DFT results

compound; symmetry; theory; result
NiAgSb4; P21/c; r2SCAN; "average Bader volume of Ni 14.3 Å3; average Bader volume of Ag 20.2 Å3; average Bader volume of Sb 25.9 Å3"
monoclinic IrMnSe4; No. 10; r²SCAN+rVV10; net magnetic moment μ 0.00 μB/atom
monoclinic Cd2PbF6; No. 12; r2SCAN; band gap E_g neglecting spin-orbit coupling (r2SCAN) 3.57 eV
Mn4Se5S; C2/m; r2SCAN; "worst-axis ρ_0λ 48.0 ×10⁻¹⁶ Ω m²; current spin polarization 100 %"
La9Mg5Ni4; P4/mmm; r2SCAN; "absorption cross section per unit volume of a small sphere in water from 400 to 700 nm 20 μm²/μm³; absorption cross section per unit volume of a small sphere in water from 700 to 1350 nm 5.4 μm²/μm³"
Ti4Rh2N; Fd-3m; r2SCAN; "CIELAB lightness L* 76; CIELAB a* 2; colour coordinate b* -4; CIELAB chroma 5"
Nb2Ni7; C2/m; r2SCAN; theoretical band gap E_g 0.00 eV
tetragonal ZnNi2FeN; No. 123; r2SCAN; mean ε2 over 800–2500 nm (interband only, no Drude term) 23